{"formula": "K5LiSbAs", "sg": "R3m", "xc": "DFT (r2SCAN)", "K0 [GPa]": 15}
{"formula": "Co2Ag3Cu intermetallic", "sg": "#156", "xc": "DFT (PBEsol)", "K0 [GPa]": 150}
{"formula": "SrMgAg2In2 intermetallic", "sg": "#164", "xc": "DFT (PBEsol)", "K0 [GPa]": 50}
{"formula": "Ba3YHf2O9 (barium yttrium hafnium oxide)", "sg": "#164", "xc": "HSE12s", "K0 [GPa]": 149}